Calculations on a Br atom (bonded to 3 Ru of the surface) of reacted HBr (split into Br (on Ru) and H (on Ru)) on pristine ruthenium (0001) substrate (θ = 0.99 nm⁻²) with r2SCAN ΔSCF on r2SCAN+rVV10 geometries (remark: not checked against measurements; other products may be lower) yield a Br 3d5/2 core-electron binding energy shift (ΔCEBE) relative to Br bound to H in an isolated HBr molecule once the adsorbate-free substrate's work function is added of -3.01 eV, an initial-state contribution to the Br 3d5/2 core-level shift relative to Br bonded to H in gas-phase HBr, with the work function of the adsorbate-free surface added of 1.10 eV and a final-state term of ΔBE(Br 3d5/2) vs. Br bonded to H in gas-phase HBr, after adding the work function Φ of the adsorbate-free surface of -4.11 eV. Calculations on C randomly substituted for N in TaN in P-6m2 (N-site fraction 24%, overall site fraction 11.8/100) with GGA-PBEsol yield a Fermi-level DOS per atom of 0.43 states/(eV atom). With r2SCAN+rVV10, we obtain for the polar Pca2₁ phase of ZrO2 with 6.25 cat.% Lu and compensating vacancies on 1.56% of O sites (Zr30Lu2O63 SQS (one configuration), (001) film, in-plane strain -2% biaxial, single domain, long axis labelled 1, polarization axis labelled 3 with its sense taken from the fluorite parent) (remark: not checked against measurements) a piezoelectric coefficient e31 of -0.45 C/m², a piezoelectric coefficient e32 of -1.89 C/m², a piezoelectric coefficient e15 of 0.02 C/m² and a piezoelectric coefficient e24 of 0.84 C/m². With LAK on r2SCAN geometries, we obtain for an O atom (bonded to 1 In, 1 Ga and 2 Zn; 2.66 Å from the defect) at an O vacancy holding one H (charge +1; as H on metal; the missing O was bonded to 2 In, 1 Ga and 1 Zn; nearest metals Ga at 2.0 Å, In at 2.3 Å, In at 2.5 Å, Zn at 2.5 Å and In at 3.4 Å) in amorphous In-Ga-Zn-O (In:Ga:Zn = 5:1:3) (remark: such values missed their lab check; a learned potential made the glass) a ¹⁷O quadrupolar coupling constant C_Q of -2.44 MHz. With HSE06//r2SCAN+rVV10, we obtain for initially clean InP(110) with 4.1 adsorbed HBr molecules per nm² (surface area of 1.47 nm² per cell) (remark: r2SCAN+rVV10 missed its lab check on level shifts) a HOMO level of the slab's upper half relative to vacuum of -6.79 eV and a lowest empty level of the top half of the slab, measured from vacuum of -4.83 eV. With ωB97M-V//r2SCAN+rVV10, we obtain for the reaction C5H15N2Si* + H* → CH4 + C4H12N2Si* at a full inhibitor layer of tris(dimethylamino)(methyl)silane (bound by SiMe(NMe2)3 + H* → SiC5H15N2* + C2H7N; 1.4 per nm²) on amorphous SiO2 with 4.1×10¹⁴ OH/cm² (A = 1.45 nm² per cell) (remark: r2SCAN+rVV10 missed its lab check on layers' densities and losses; one patch of a glass that a learned potential made; the saddle may be that of another motion; the slab has a lower form) an Ea of 2.72 eV. Calculations on MoCl5 adsorbed on a full inhibitor layer of butylphosphonic acid (bound by BuPO3H2 + OH* → PC4H10O3* + H2O; 4.7 per nm²), less one molecule per cell, on amorphous Ta2O5 with 4.7×10¹⁴ OH/cm² (1.27 nm² supercell, gas pressure 10 Pa) with transition-state theory on r2SCAN+rVV10 (remark: not checked against measurements; one patch of a glass that a learned potential made; the reference layer relaxed to a lower form; the slab has a lower form; with estimated vibrations) yield a log10 of the equilibrium fractional coverage by the intact molecule at 400 °C, ignoring reactions of -4.4. Calculations on Pd on W's site in 2H-WS2 in P63/mmc with r2SCAN+rVV10 with HSE06 band edges (remark: a charge may not be stable) yield a highest stable charge state of 1 e and a lowest stable defect charge state of -2 e. With PBEsol on HSE06 geometries, we obtain for the aluminum–oxygen complex (Al_Si–O_i) in 4H-SiC (4H polytype, charge 0, spin 1/2, on the quasi-cubic site of Si, about Cs symmetry, nucleus: Si with 4 C at 1.87 to 1.89 Å, 4.48 Å from the atom with the most spin, mean of 2 alike) a Voronoi spin population of the atom of 0.009 electrons. With rev-vdW-DF2//r2SCAN+rVV10, we obtain for the Cl-terminated Si(111) surface, one Cl atop each top Si atom, after F substitution of 0.9 Cl nm⁻² (surface area of 1.15 nm² per cell) (remark: r2SCAN+rVV10 missed its lab check on level shifts) a ΔV_vac relative to the unmodified surface, referenced to the bulk-like potential in the slab interior of 0.07 eV. Calculations on W-site Al in amorphous W64B20N16 (averaged over sites) with r²SCAN (remark: not checked against measurements; a learned potential made the glass; other atoms move most in some hops; some hops don't start from their lowest state; sites were chosen for an easy hop of the host's atom) yield an energy barrier for hopping into an adjacent W vacancy of 0.09 eV and a ΔEa vs W self-diffusion, vacancy hop (barrier difference − binding) of -0.92 eV. Calculations on an O atom (bonded to 2 In and 1 Ga at 1.78 to 2.11 Å) in amorphous InGaZnO4 quenched at 270 K/ps (melt-quench model no. 7, without defects) with r²SCAN (remark: such values missed their lab check; a learned potential made the glass) yield a ¹⁷O quadrupolar coupling constant C_Q of 5.04 MHz and a η (EFG) of 0.65. Calculations on Gd-doped, O-deficient tetragonal ZrO2 (P42/nmc) with Gd on 6.25% of cation sites and compensating vacancies on 1.56% of O sites (coherent with the (001) plane of the polar phase at -1% biaxial strain, in its own most stable orientation, one SQS supercell (Zr30Gd2O63)) with r²SCAN (remark: not checked against measurements) yield a shortest pseudocubic lattice parameter of 5.048 Å, a middle pseudocubic lattice parameter of 5.135 Å and a largest pseudocubic lattice parameter of 5.239 Å. With rev-vdW-DF2, we obtain for the surface reaction CH2CH2CH2C_ads → CHCH2CH2C_ads + H_ads on single-crystal Ir(211) a C–H distance in the transition state, breaking bond of 1.53 Å, a modulus of the imaginary harmonic frequency of the transition structure on a rigid slab of 761 cm^-1, a q_ads(TS), net Bader charge of -0.37 e and a ZPE(TS) − ZPE(reactant state) of -0.10 eV. With HSE, we obtain for Co on Si's site in Si2N2O in Cmc21 (in its lowest form at each charge) (remark: not checked against measurements) a (-/2-) level relative to the valence band maximum of 3.51 eV, a pressure coefficient of the energy separation from the VBM up to the (-1/-2) level of 29 meV/GPa and a pressure dependence of the (-1/-2) level depth below EC, d(EC − ET)/dP of 29 meV/GPa. With scalar-relativistic r2SCAN, we obtain for an isolated pair of neutral N and Ga atoms (lowest electronic state found, classical scattering by the repulsive part of the potential, by centre-of-mass energy) (remark: not checked against measurements) a diffusion cross section at 100 eV of 2.19 Å², a diffusion cross section at 300 eV of 1.23 Å², a diffusion cross section at 1000 eV of 0.590 Å² and a diffusion cross section at 3000 eV of 0.258 Å². With PBEsol ΔSCF on r2SCAN+rVV10 geometries, we obtain for an N atom (in C6H18HfN3; bonded to 2 C and Hf; accepting an H bond from O; one of 2 alike) of the adsorbed product of the step O-H* + Hf(NMe2)4 → O-Hf(NMe2)3* + HNMe2 on amorphous HfO2 with 6.7 OH per nm² (coverage 0.84 per nm²) (remark: not checked against measurements; one small patch, and a learned potential made the glass; the product may have lower forms) a N 1s binding energy shift relative to N bonded to 2 C and one Hf in gas-phase TDMAH of -0.90 eV. With ωB97M-V//ωB97X-D3(BJ), we obtain for the gas-phase dissociation AlHMe2⁻ → AlMe2⁻ + H (remark: not checked against measurements; the ion is at best metastable) an energy of dissociation at 0 K of 2.66 eV. Calculations on the aqueous cleavage of the Si-As bond of SiH2(OH)-AsH2 (a cluster model of arsenic-doped silicon) by F⁻ (3 further explicit waters, etchant at 1 mol/L, associative path) with ωB97M-V/SMD//B3LYP-D4 (remark: this method missed its lab check) yield a Gibbs free energy of the product complex relative to the separated reactants at 25 °C of -42.8 kJ mol⁻¹. With r2SCAN-D4//ωB97X-D3(BJ), we obtain for the gas-phase pre-insertion complex of WBr5 and SiH2 leading to W(SiH2Br)Br4 (spin-1/2 state) (remark: not checked against measurements; strong spin-orbit coupling is left out) an enthalpy change from the free reactants at 298 K of -137.1 kJ mol⁻¹. With RPBE//rev-vdW-DF2, we obtain for the Cl-transfer step from adsorbed AlCl3 to the Mo(321) surface, AlCl3* → AlCl2* + Cl* (remark: this method puts whole depositions too far uphill) a surface reaction energy ΔE, each adsorbate in its own cell of -0.81 eV. Calculations on interstitial O in HfZrO4 in Pc (polar orthorhombic phase, Hf and Zr in alternate (001) planes, charge -1, spin 1/2, about C1 symmetry, nucleus: O with 2 Hf at 2.06 to 2.15 Å and 1 Zr at 2.09 Å, 2.51 Å from the atom with the most spin) with r2SCAN on HSE06 geometries (remark: this charge is never the stable one) yield a quadrupolar coupling constant χ of oxygen-17 of 1.69 MHz and a Voronoi spin population of the atom of 0.030 electrons. With a collision-limit estimate on PBE0-D3(BJ), we obtain for the gas-phase reaction HfMeCl3 → HfMeCl2 + Cl (remark: not checked against measurements) a log10 k∞ (s⁻¹), upper bound, 200 °C of -39.3, a log10 k∞ (s⁻¹), upper bound, 300 °C of -29.4 and a log10 k∞ (s⁻¹), upper bound, 400 °C of -22.4. Calculations on NH_ad → H_ad + N_ad on MoSi2(10-11) (hexagonal, Si termination) with harmonic transition-state theory on r2SCAN+rVV10//rev-vdW-DF2 (remark: the same calculation in rev-vdW-DF2 missed its lab check on barriers) yield a log10 k_fwd (s⁻¹) at 200 °C of -1.3, a log10 k_fwd (s⁻¹) at 300 °C of 1.3, a log10 k_fwd (s⁻¹) at 400 °C of 3.1 and a log₁₀(k_−1/s⁻¹), reverse step, per site with θ = 1 for each reacting adsorbate, T = 300 °C of 5.3.